Computed values

gaseous YBr2(NH2), name: amidodibromoyttrium by ωB97M-V//ωB97X-D3(BJ) (remark: not checked against measurements) -> IE_v 9.89 eV, adiabatic ionisation energy 9.10 eV, VEA 0.86 eV, adiabatic electron affinity 1.01 eV, anion VDE 1.17 eV
amorphous SiO2 with 4.1 Si-CH3 per nm², C atom (in a molecule with no bond to the surface; bonded to 3 H and C) of intact adsorbed BuPO3H2, coverage 0.69 per nm² by HSE06 ΔSCF on r²SCAN+rVV10 geometries (remark: its lab check passed, but had no case like this; one small patch, and a learned potential made the glass) -> C 1s BE (vs. E_vac of the adsorbate-free surface, one-point calibration to experiment) 289.62 eV
the aqueous cleavage of the Si-N bond of Si(OPO(OH)2)(OH)2-NHSiH3 (a cluster model of nitride in phosphoric acid) by acid hydrolysis with H3O⁺, 3 further explicit waters, etchant at 1 mol/L, associative path by B3LYP-D4/C-PCM (remark: this method missed its lab check; ωB97M-V's Si-N barriers are far below those from measured etch rates) -> Gibbs free energy increase at 25 °C between the two points that define the ωB97M-V barrier 19.3 kJ mol⁻¹
α-Al2O3 (#167), oxygen-site chlorine complexed with an oxygen vacancy, charge 0, spin 1/2, about C1 symmetry, nucleus: Cl with 4 Al at 2.17 to 2.33 Å, part of the defect, 2.27 Å from the atom with the most spin by PBEsol on HSE06 geometries -> ³⁵Cl NQCC 14.8 MHz, atomic spin population (Voronoi partitioning) 0.022 electrons
amorphous Si3N4 with 4.3 NH2 and 4.3 NH per nm², reaction [C4H10N]H* + Ru(EtCp)2 → [C4H10N]Ru(EtCp)* + EtCpH (Ru(EtCp)2 = bis(ethylcyclopentadienyl)ruthenium) at a full inhibitor layer of butylamine (bound by BuNH2 → C4H11N*; 1.7 per nm²), 1.16 nm² cell, gas at 10 Pa by transition-state theory on r²SCAN+rVV10 (remark: not checked against measurements; a spectator ligand has slipped on or left its metal; an unconfirmed saddle; its edge-sharing tetrahedra may be unusually reactive; one patch of a glass that a learned potential made; other bonds change too; the slab has a lower form; with estimated vibrations) -> log10 A (s⁻¹), reaction from the adsorbed state, 250 °C 12.9, log10(k/s⁻¹) from the adsorbed state at 250 °C -19.6
amorphous 2:2:1 indium-gallium-zinc oxide, O atom (bonded to 1 In, 1 Ga and 1 Zn; 2.04 Å from the defect) at interstitial H (charge +1; as a hydroxyl; nearest metals Zn at 2.4 Å, Zn at 2.4 Å, In at 2.7 Å, In at 3.4 Å and Ga at 3.5 Å) by r2SCAN (remark: such values missed their lab check; a learned potential made the glass) -> ¹⁷O C_Q 4.80 MHz, η_Q 0.11
LaPdO3 (Pnma), r2SCAN structure, axes c < a < b by PBEsol -> mean Fermi velocity v_F 3.54 ×10⁵ m/s
non-crystalline In-Zn oxide of metal composition In:Zn = 1:2, O atom (bonded to 1 In and 2 Zn; to 1 In and 3 Zn without the defect; 2.70 Å from the defect) at interstitial H (charge -1; as a hydroxyl; nearest metals Zn at 2.5 Å, Zn at 2.5 Å, Zn at 2.6 Å, Zn at 2.6 Å and In at 2.7 Å) by HSE06 on r²SCAN geometries (remark: such values missed their lab check; a learned potential made the glass; it may ionize in a larger cell; metals trap two of the electrons, and in HSE06 such forms are almost never as stable as charge +1) -> ¹⁷O C_Q 3.88 MHz
the gas-phase ion-pair formation e⁻ + Ta(SiCl3)Cl4 → TaCl4⁺ + SiCl3⁻ + e⁻ by PBE0-D3(BJ)//ωB97X-D3(BJ) (remark: not checked against measurements) -> 0 K thermochemical threshold energy 6.28 eV
bare monoclinic HfO2(001), ordered monolayer of the carboxylic acid C13H26O2 (R-COOH → RCOO* + H*, R = dodecyl, H* on a surface anion) by optB88-vdW on rev-vdW-DF2 geometries (remark: this kind of calculation missed its lab check; at one density or more, includes a rearrangement of the surface) -> packing density with the lower energy per molecule (2.53 vs. 3.79) 2.53 molecules/nm²
2H-WS2 (P63/mmc), interstitial H, 2H polytype, at the measured lattice, charge 0, Cs symmetry by RPBE -> d(H–S) at the defect 1.444 Å
scission of the Si-N bond of Si(NHSiH3)2(NH2)-NH2 (a Si3N4 model cluster) by HF2⁻ in aqueous solution, 3 additional explicit waters, etchant concentration 1 mol/L, associative mechanism, alternative to the lowest-energy path located by PBE0-D3(BJ)/SMD//B3LYP-D4 (remark: this method missed its lab check; ωB97M-V's Si-N barriers are far below those from measured etch rates) -> Gibbs energy of activation at 25 °C taken as the largest increase from the reactants or any preceding minimum 41.8 kJ mol⁻¹
hydroxyl-covered MgO(111) bearing 13.1 bridge-bonded OH per nm², Ti atom (bonded to 4 Cl, and to O of the surface) of intact adsorbed TiCl4, areal coverage of 1.09 per square nanometer by r²SCAN ΔSCF on r²SCAN+rVV10 geometries (remark: its lab check passed, but had no case like this; its calibration, in a metal, may not carry over; a bond of the surface opens; less sure, as electrons probably drifted into a level that the hole pulls down; less sure for a transition metal in a compound) -> Ti 2p3/2 BE (vs. E_vac of the adsorbate-free surface, one-point calibration to experiment) 460.41 eV
breakup of surface-bound SiCl3 into surface-bound SiCl2 and Cl fragments on (021)-oriented, Si-terminated C49 TiSi2 (crystal axes chosen so that a < c < b) by harmonic transition-state theory on rev-vdW-DF2 (remark: this method missed its lab check on barriers) -> log10 of the rate constant of the forward reaction in s⁻¹ at 200 °C 8.8, log10 of the rate constant of the forward reaction in s⁻¹ at 300 °C 9.5, log10 of the rate constant of the forward reaction in s⁻¹ at 400 °C 9.9, log10(k_rev/s⁻¹) at 300 °C, per site at unit coverages 4.3
Ce-doped monoclinic HfO2 (P21/c, 12.5% of cation sites) with the dopants successively filling adjacent cation planes perpendicular to the a axis of the polar phase, fully relaxed Hf28Ce4O64 supercell by PBEsol -> mean static dielectric constant at fixed strain 20.1, smallest eigenvalue of the static ε_r tensor at zero strain change 16.7, intermediate principal static κ at fixed strain 20.6, largest eigenvalue of the static dielectric tensor at fixed strain 22.9
hydrogenated amorphous silicon nitride (SiN:H) with 20% H (modelled as Si44N62H26), reaction Si-H + H2O → Si-OH + H2 of one molecule with one Si-H bond, at one 1.48 Å bond picked as typical, with the attacked Si bonded to H at 1.48, N at 1.74, N at 1.75 and N at 1.78 Å, and the leaving H to 1 Si, with the molecule beside it, before it reacts by r²SCAN+rVV10 (remark: the glass is a bond-switching model) -> distance of the departing hydrogen atom from the attacked silicon atom 1.48 Å, d(Si–O) between the attacked atom and the O from the molecule 3.46 Å, distance d(O–H) between the molecule's O and the H being transferred 0.98 Å, H–H distance between the leaving and transferred atoms 2.63 Å